Calculated properties

With r2SCAN, we obtain for orthorhombic intermetallic LaYPtCu (space group Amm2, No. 38) an interband ε2 at 0.5 eV of 74, an interband ε2 at 0.75 eV of 46, an interband ε2 at 1 eV of 31, an interband ε2 at 1.25 eV of 24, an interband ε2 at 1.5 eV of 15 and an interband ε2 at 2 eV of 10.

With r2SCAN, we obtain for hexagonal intermetallic BaPt3AuGa (space group P-6m2, No. 187) an interband ε2 at 3 eV of 8.8 and an interband ε2 at 5 eV of 6.1.

With r2SCAN, we obtain for cubic potassium lithium palladium fluoride (KLi4Pd3F12) (space group Im-3, No. 204) an interband ε2 at 0.5 eV of 0.00, an interband ε2 at 0.75 eV of 0.94, an interband ε2 at 1 eV of 1.6, an interband ε2 at 1.25 eV of 0.04, an interband ε2 at 1.5 eV of 0.00 and an interband ε2 at 2 eV of 0.35.

With r2SCAN, we obtain for hexagonal strontium aluminum germanide (Sr3Al4Ge2) (space group P-62m, No. 189) an interband ε2 at 3 eV of 17 and an interband ε2 at 5 eV of 3.7.

With r2SCAN, we obtain for γ′-Fe3PdN an interband ε2 at 0.5 eV of 47, an interband ε2 at 0.75 eV of 37, an interband ε2 at 1 eV of 19, an interband ε2 at 1.25 eV of 23, an interband ε2 at 1.5 eV of 21 and an interband ε2 at 2 eV of 16.

With r2SCAN, we obtain for monoclinic intermetallic Ta2Nb5Mo4 (space group C2/m, No. 12) an interband ε2 at 0.5 eV of 77, an interband ε2 at 0.75 eV of 42, an interband ε2 at 1 eV of 31, an interband ε2 at 1.25 eV of 27, an interband ε2 at 1.5 eV of 27 and an interband ε2 at 2 eV of 25.

With r2SCAN, we obtain for orthorhombic intermetallic Ca2PdCu2 (space group Immm, No. 71) an interband ε2 at 0.5 eV of 34, an interband ε2 at 0.75 eV of 34, an interband ε2 at 1 eV of 24, an interband ε2 at 1.25 eV of 20, an interband ε2 at 1.5 eV of 14 and an interband ε2 at 2 eV of 7.9.

With r2SCAN, we obtain for HfRuIr2 (space group P4/mmm) an interband ε2 at 0.5 eV of 59, an interband ε2 at 0.75 eV of 49, an interband ε2 at 1 eV of 40, an interband ε2 at 1.25 eV of 40, an interband ε2 at 1.5 eV of 25 and an interband ε2 at 2 eV of 22.